P in +2.2% strained Si(001) in the presence of Sb (Δμ = −0.44 eV) / r2SCAN / surface energy: 0.731 J/m² / clearing potential: -1.13 eV / mean surface stress: 0.0290 N/m / distance to a phase boundary: 0.66 eV